{"compound": "LuTl2InCl6", "space_group": "R3", "method": "PBEsol", "E_form [eV atom⁻¹]": -1.48}
{"compound": "CaHP", "space_group": "Pnma", "method": "r2SCAN", "calculated minimum vertical band gap [eV]": 1.007}